Calculated properties

crystal, space group, system, functional, formation enthalpy [eV]
Al4 Ga1 In1 P6, "P3m1, trigonal", "neutral V_P (site 4 of 6), 48-atom cell, from the pure elements", r²SCAN, 4.52